First-principles data

Calculations on the (010) surface of Zn3MoN4 (space group Pmn21) (ending in Zn2N2 over ZnMoN, from the bulk band edges) with hybrid DFT (HSE06) yield an ionization energy of 6.1 eV. Calculations on the CdI2-type germanium diiodide(0001) surface (space group P-3m1) (I-terminated, with Ge beneath, from the bulk band edges) with hybrid DFT (HSE06) yield an ionization energy of 6.2 eV. Calculations on the (100) surface of HgZnS2 (space group Pmc21) (ending in HgS over ZnS, from the bulk band edges) with hybrid DFT (HSE06) yield an ionization energy of 6.2 eV. With DFT (r2SCAN), we obtain for the indium gallium zinc oxide(11-20) surface (space group R3m) (ZnInGaO4-terminated, with ZnInGaO4 beneath, from the bulk band edges) an ionization energy of 6.1 eV.